DFT results

Calculations on tetragonal Hg<sub>2</sub>MgS<sub>2</sub>Se in I-4m2, tetragonal with GGA-PBEsol yield a unit-cell parameter a of 4.197 Å, a lattice parameter c of 17.42 Å, a mass per unit volume of 6.154 g/cm³, an average nearest-neighbor distance ⟨d<sub>NN</sub>⟩ of 2.523 Å and a shortest interatomic distance of 2.459 Å.
Calculations on CuAu-ordered Ga<sub>0.5</sub>Al<sub>0.5</sub>N with GGA-PBE yield a unit-cell parameter a of 3.168 Å and a lattice parameter c of 4.462 Å.